First-principles data

SmInS3 (R3c) was studied in HSE06 (remark: 4f levels left out), where its calculated band gap equals 2.56 eV.
The (001) face of HfTe$_3$ (No. 11) was studied in LDA, where its surface energy equals 0.14 J/m2.
TiPtSi (No. 62) was studied in r2SCAN, where its formation energy equals -1.07 eV/atom.
The (20$\bar{2}$3) face of hexagonal MnAs was studied in r2SCAN, where its surface energy equals 0.87 J/m2.
The (110) surface of Cu4Au3Al (P4/mmm) was studied in r2SCAN, where its work function equals 4.63 eV.
Within r2SCAN+rVV10, Ca2PbO4 (Pbam) is found to have an electrons' distance to the next band at their edge of 1.35 eV, a holes' least distance to the next band, among the states near their edge of 0.25 eV, a hole mass in the lightest direction of 1.13 mₑ, a hole mass in the heaviest direction of 4.51 mₑ, a distance from the holes' edge to the other spin's of 0.00 eV and a holes' distance to the next band at their edge of 0.35 eV.
Pt$_2$S$_3$ (No. 59) was studied in r2SCAN+rVV10, where its density equals 7.51 g/cm³, its energy above competing phases equals 235 meV/atom, its cohesive energy equals 4.53 eV/atom and its states at Fermi level equals 0.07 per eV per atom.
Within r2SCAN+rVV10, Hg$_3$CdS$_4$ (No. 121) is found to have a bulk modulus of 62 GPa.
In$_{31}$VN$_{32}$ (No. 221) was studied in r2SCAN, where its formation energy equals 0.05 eV/atom.
Within the study of a defect (r2SCAN, against HSE06's band edges), a Mn atom occupying a Sc lattice site (Mn$_{Sc}$) in La$_3$Sc$_5$O$_{12}$ (No. 230) is found to have a defect's formation energy in mid-gap, under the growth that favours it of 0.13 eV.
The (100) face of Y$_8$VNi$_7$Bi$_8$ (No. 216) was studied in r2SCAN, where its surface energy equals 1.09 J/m2.
Na at infinite dilution in Hf$_3$Si$_2$ (No. 127) was studied in r2SCAN, where its heat of solution of Na equals 1.92 eV, its heat of solution of Na at saturation equals 1.92 eV, its change of volume by one atom of Na equals 2.3 Å³ and its binding energy of Na with a vacancy equals 0.53 eV.
Within r2SCAN+rVV10, Hg$_5$Br$_2$ (No. 12) is found to have a volume of 28.0 Å³/atom.
Tl$_6$MgCl$_8$ (No. 225) was studied in the Bethe-Salpeter equation (on r2SCAN's bands), where its binding energy of the lowest singlet exciton by the Bethe-Salpeter equation equals 0.316 eV, its height of the first bright exciton above the lowest singlet equals 0.000 meV, its separation of the lowest singlet from the first that isn't dark equals 0.000 meV, its total oscillator strength of the first bright exciton equals 0.57 per nm³ and its best-polarised oscillator strength of the first bright exciton equals 0.6 per nm³.
The (100) face of Y$_7$BiV$_8$O$_{32}$ (No. 82) was studied in r2SCAN (remark: perhaps lowered by a distortion), where its surface energy equals 1.39 J/m2.
Within RPBE, the (001) face of WGe$_2$ (No. 62) is found to have a surface energy of 1.51 J/m2.